r2SCAN with HSE06 band edges predicts that SiO2 on Si0.5Ge0.5(001) (remark: the glass was annealed by switching bonds; this method missed its lab check) has a photoemission threshold of 3.27 eV.
HSE06 + spin-orbit coupling gives holes in Ca2Ni3O8 (C2/m) a Seebeck coefficient at 900 K (doping 1e+18 per cm³) of 817 μV/K, a Seebeck coefficient at 900 K (doping 1e+19 per cm³) of 618 μV/K, a Seebeck coefficient at 900 K (doping 1e+20 per cm³) of 420 μV/K and a Seebeck coefficient at 900 K (doping 1e+21 per cm³) of 228 μV/K.
r2SCAN predicts that Ir2HfAl (P4/mmm) has a field gradient Vzz (Ir) of 14.2 ×10²¹ V/m², a field gradient's asymmetry (Ir) of 0.65, a quadrupole coupling size (Ir) of 281 MHz, a highest NQR line (Ir) of 150 MHz and a field gradient Vzz (Hf) of -12.0 ×10²¹ V/m².
r2SCAN+rVV10 gives cesium tetrabromomercurate (Pnma) a field gradient Vzz (Hg) of 6.47 ×10²¹ V/m², a field gradient's asymmetry (Hg) of 0.85, a quadrupole coupling size (Hg) of 60.6 MHz and a highest NQR line (Hg) of 33.7 MHz.
r2SCAN+rVV10 predicts that MgAl2Te3Se (P1) has a rms displacement along one axis at 0 K (Mg) of 0.063 Å, a rms displacement along one axis at 0 K (Al) of 0.055 Å, a rms displacement along one axis at 0 K (Te) of 0.042 Å and a rms displacement along one axis at 0 K (Se) of 0.047 Å.
r2SCAN gives Hf2AuZn6 (P-3m1) a quadrupole coupling size (Au) of 96.3 MHz and a highest NQR line (Au) of 48.2 MHz.
r2SCAN predicts that Ti4HgGaN2 (P-6m2) has a highest NQR line (N) of 0.016 MHz.
r2SCAN predicts that the Cr 2p core level of CrRh3 (Pm-3m) (reference: chromium, in space group 229) has a binding energy from the Fermi level of 573.31 eV.
HSE06 gives Tl3Co2Cl8 (C2/m) a sizes of the largest moments within atomic spheres (Co) of 2.98 μB and a sizes of the largest moments within atomic spheres (Cl) of 0.19 μB.
r2SCAN gives LuAu2 (I4/mmm) a field gradient Vzz (Au) of -13.6 ×10²¹ V/m² and a field gradient's asymmetry (Au) of 0.00.
r2SCAN+rVV10 predicts that the 193Ir Mössbauer spectrum of LiAg2IrF8 (P2/m) has a quadrupole splitting (Ir) of -4.73 mm/s, a field gradient Vzz (Ir) of -30.5 ×10²¹ V/m² and a field gradient's asymmetry (Ir) of 0.19.
r2SCAN predicts that LiNd2HO3 (Immm) (at 300 K) has a median free path (heat carriers) of 25 nm and a median lifetime (heat carriers) of 7.2 ps.